Computed values

Q: What does r²SCAN give for SrAcON (P4/mmm)?
A: The electric field gradient Vzz at O is -1.79 ×10²¹ V/m², the O-site field-gradient asymmetry parameter is 0.00, the magnitude of the O quadrupole coupling constant is 1.11 MHz, the position of the highest-frequency peak in the oxygen NQR spectrum is 0.333 MHz, the electric field gradient Vzz at N is 1.80 ×10²¹ V/m² and the N-site field-gradient asymmetry parameter is 0.00.

Task: estimate the r²SCAN result for Li2NbO3 (Immm).
Answer: electric field gradient Vzz at Li -0.10 ×10²¹ V/m², Li-site field-gradient asymmetry parameter 0.01, magnitude of the Li quadrupole coupling constant 0.097 MHz, position of the highest-frequency peak in the lithium NQR spectrum 0.048 MHz, electric field gradient Vzz at Nb -2.87 ×10²¹ V/m² and Nb-site field-gradient asymmetry parameter 0.70